When the (100) face of intermetallic Mo₃Ag₂ in C2/m, no. 12 (20.4 Å film) is calculated with rev-vdW-DF2 (remark: doubtful: it includes the strain energy of another functional's geometry), the surface formation energy is 2.81 J/m^2.
We ran RPBE on the (11-20) face of Mg₂AsCl in R3m, no. 160 (4.4 Å film) and found that its ionization potential (IP) is 5.36 eV.
When the (010) face of CrB-type YGe (16.1 Å film) is calculated with PBEsol, the vacuum work function is 2.57 eV.
When the (110) face of barium magnesium nitride BaMg₂N₂ in P2/m, no. 10 (10.7 Å film) is calculated with r2SCAN+D4, the calculated energy gap is 0.00 eV.
When a (0001)-oriented film of Fe (about 10 Å thick, with Cu for the outermost Fe) is calculated with PBE (remark: doubtful), the vacuum work function is 4.98 eV.
When ordered InSe₀.₅S₀.₅ in P3m1, no. 156 is calculated with PBE+D3(BJ), the E_f is -0.54 eV per atom.
When the (110) face of half-Heusler YPtBi (9.5 Å film) is calculated with PBE (remark: doubtful: the k-points may have missed a band edge, or a crossing of bands), the ionization potential (IP) is 3.66 eV.
We ran HSE06@PBE on the (001) surface of Ge2Si in Cmcm (13.1 Å film, hydrogen-capped) and found that its ionization potential (IP) is 4.60 eV.
When the (100) face of WGeSi in Cmmm, no. 65 (7.0 Å film) is calculated with PBE, the surface formation energy is 1.88 J/m^2.
We ran PBE+D3 on the V_{Te}⁰ defect in trigonal Te (27-atom cell, from the pure elements) (remark: doubtful: it includes the strain energy of another functional's geometry) and found that its E_f is 0.83 eV. When Te (P3121) is measured, the vacancy formation energy is 0.8 eV (single crystal, approximate, from quenched-in acceptor concentration attributed to vacancies, quenching).
We ran PET-OMat-S (machine-learned potential) on ordered VCoSn₀.₂₅Si₀.₇₅ in P-43m, no. 215 and found that its E_f is -0.40 eV per atom.
When the V_{B}⁰ defect in MgB₂TiO₆ in R-3, no. 148 (40-atom cell, from the pure elements) is calculated with PBEsol, the E_f is 10.43 eV.
When GaAl₂PAs₂ in I-4m2, no. 119 is calculated with rSCAN, the calculated E_g^dir is 1.720 eV.
We ran SCAN on a sheet of HfZr2TiS8 and found that its electron affinity is 5.50 eV.
When the B_{C} defect in tantalum carbide TaC in I4/mmm, no. 139 (under -1.6% of biaxial strain in the (001) plane, 1 in 16) is calculated with PBE, the lattice parameter a is 3.116 Å, the c lattice constant is 4.507 Å, the average bond length at the dopant site (6 nearest neighbors) is 2.226 Å and the ΔV/V (per-atom volumes) is 0.314 %.
We ran revTPSS on the V_{Cr}⁰ defect in FeSi-type CrSi (32-atom cell, Cr-rich) (remark: doubtful: it includes the strain energy of another functional's geometry) and found that its E_f is 1.88 eV.
When the (11-20) face of lithium gadolinium selenide LiGdSe₂ in R-3m, no. 166 (6.1 Å film) is calculated with PBEsol, the ionization potential (IP) is 4.20 eV.
We ran SCAN on intermetallic Mo₆CoIr in Pm-3, no. 200 and found that its magnetic moment per atom is 0.34 μB per atom.
We ran r2SCAN+D3(BJ) on a 2D sheet of Sb₂SeTe₂ in R3m, no. 160 (3 layers) and found that its nearest-neighbor distance averaged over all atoms is 2.950 Å, its vertical distance between the top and bottom atoms is 27.41 Å and its average spacing between adjacent layers is 10.09 Å.
We ran PBEsol on the niobium molybdenum nitride NbMoN₂ in P-6m2, no. 187 and found that its lattice parameter a is 2.898 Å and its c lattice constant is 11.31 Å.
When the (110) face of Ge₂N₂O in Cmc2₁, no. 36 (19.7 Å film) is calculated with PBE0@PBE, the electron affinity is 3.53 eV.
When a sheet of Ga4TeSeS2 is calculated with PBE (remark: doubtful), the electron affinity is 3.90 eV.
When the (11-20) face of HfZrCN in R3m, no. 160 (4.9 Å film) is calculated with PBEsol, the nearest-neighbor distance averaged over all atoms is 2.185 Å, the slab thickness between the outermost nuclei is 3.296 Å and the shortest interatomic distance is 2.141 Å.
When ordered Mg₀.₅Hg₀.₂₅Zn₀.₂₅O in Amm2, no. 38 is calculated with PBE+D3, the calculated E_g^dir is 0.713 eV.